formula  space group  theory  states at the Fermi level per eV per atom of its element (La 5d)  states at the Fermi level per eV per atom of its element (La 4f)  states at the Fermi level per eV per atom of its element (Cu 3d)  states at the Fermi level per eV per atom of its element (Sb 5s)  states at the Fermi level per eV per atom of its element (Sb 5p)  states at the Fermi level per eV per atom of its element (O 2p)
La$_{3}$Cu$_{4}$Sb$_{4}$O$_{2}$  I4/mmm, #139  r²SCAN  0.12  0.067  0.12  0.014  0.43  0.023